Simulation summary

Calculations on the (001) surface of Te (Pm-3m) (12.8 Å film) with DFT (LDA) yield a density of states within about 0.2 eV of the Fermi energy of 0.572 states/eV per atom.